We ran AM05 on TiAlPbLaO6 (P42/mmc) (remark: doubtful: it includes the strain energy of another functional's geometry) and found that its E − E(F-43m ordering) is 10.11 meV atom⁻¹.

We ran DFT (LDA) on lithium zinc nitride (P4/nmm) and found that its E − E(F-43m ordering) is 106.3 meV atom⁻¹.

When CoMnS (P-43m) is calculated with BLYP (remark: doubtful: it includes the strain energy of another functional's geometry), the E − E(F-43m ordering) is 147.6 meV atom⁻¹.

When AgNaO (P42/mmc) is calculated with SevenNet-l3i5 (machine-learned potential), the E − E(F-43m ordering) is -15.84 meV atom⁻¹.

When CuLiS (P42/mmc) is calculated with PBE0 (remark: doubtful: it includes the strain energy of another functional's geometry), the E − E(F-43m ordering) is 20.80 meV atom⁻¹.

When zirconium nitride fluoride (P4/nmm) is calculated with SevenNet-0 (machine-learned potential), the E − E(F-43m ordering) is -185.5 meV atom⁻¹.

We ran DFT (r2SCAN) on PtPdSi (P42/mmc) (remark: doubtful: it includes the strain energy of another functional's geometry) and found that its E − E(F-43m ordering) is 4.635 meV atom⁻¹.